Calculated properties

Within r2SCAN, V3CrB2 (Fmm2) is found to have a mean interatomic distance between vanadium and its 15 nearest neighbouring atoms of 2.587 Å.